[DFT-r2SCAN] non-polar orthorhombic (Pbcn) Hf0.5Zr0.5O2 with Ga on 12.5% of the cation sites and Nb on 12.5% of the cation sites, stress-free, one quasi-random Hf12Zr12Ga4Nb4O64 cell (remark: not checked against measurements): shortest edge of the pseudocubic cell = 4.885 Å, middle edge of the pseudocubic cell = 5.153 Å, longest edge of the pseudocubic cell = 5.691 Å
[DFT-r2SCAN] amorphous In-Ga-Zn oxide (In:Ga:Zn = 5:1:6), Zn atom (bonded to 5 O; 3.89 Å from the defect) at an O vacancy holding one H (charge +1; as H on metal; the missing O was bonded to 1 In, 1 Ga and 1 Zn; nearest metals Ga at 1.8 Å, In at 2.0 Å, Zn at 2.8 Å, In at 3.4 Å and Zn at 3.7 Å) (remark: not checked against measurements; a learned potential made the glass; without the cell's charged background, about 0.2 eV higher per unit of positive charge; with the core hole its sign may differ): initial-state Zn 1s binding-energy shift (relative to its element's mean in the defect-free film) = -0.07 eV, initial-state Zn 1s binding-energy shift (relative to the same atom without the defect) = 0.00 eV
[HSE06 on r2SCAN+rVV10 geometries] Al,F-codoped polar orthorhombic HfO2 (Pca2₁) with Al on 6.25% of cation sites and F on 3.12% of anion sites, zero stress, one Hf30Al2O62F2 special quasirandom structure (SQS) (remark: not checked against measurements): calculated band gap (counting any defect levels) = 6.1 eV
[DD-RSH-CAM] YAl3N4 [Cm], P on Y's site, an ordered alloy (remark: a further charge may be stable): highest stable charge = 2 e, lowest stable charge = 0.00 e